* Cu8LiZn5 (space group C2/m): HSE06 electronic DOS in a window of about ±0.4 eV centered on the Fermi energy 0.215 states/eV per atom
* cubic perovskite BaMoO3 (space group Pm-3m), K substituting for Ba, 25% K: HSE12 electronic DOS in a window of about ±0.4 eV centered on the Fermi energy 0.275 states/eV per atom
* AlGa$_{4}$AsSb$_{4}$ (space group R3m), substitutional germanium on the gallium site ($\mathrm{Ge_{Ga}}$) (site 4 of 4), 25% Ge doping: r2SCAN electronic DOS in a window of about ±0.4 eV centered on the Fermi energy 0.203 states/eV per atom
* Ta$_{7}$Se$_{12}$ (space group C2/m): rVV10 electronic DOS in a window of about ±0.4 eV centered on the Fermi energy 0.545 states/eV per atom, shear modulus (VRH average) 30.44 GPa, Young's modulus (Voigt–Reuss–Hill average) 78.29 GPa, ν$_{VRH}$ 0.286
* Pd$_{3}$Ir$_{2}$ (space group R$\bar{3}$m), substitutional platinum on the palladium site ($\mathrm{Pt_{Pd}}$) (next to 3 Ir and 9 Pd), 1 in every 21 substituted: PBEsol electronic DOS in a window of about ±0.4 eV centered on the Fermi energy 1.244 states/eV per atom
* Ga$_{2}$Cu$_{2}$ScCa (space group P$\bar{3}$m1): r2SCAN electronic DOS in a window of about ±0.4 eV centered on the Fermi energy 0.460 states/eV per atom
* TaRh2 (space group P63/mmc): r2SCAN electronic DOS in a window of about ±0.4 eV centered on the Fermi energy 0.726 states/eV per atom
* ScY$_{4}$P$_{5}$ (space group I4/m), neutral vacancy on the phosphorus sublattice ($\mathrm{V_{P}}$) (next to 2 Sc and 4 Y), 30-site supercell: HSE06 electronic DOS in a window of about ±0.4 eV centered on the Fermi energy 0.170 states/eV per atom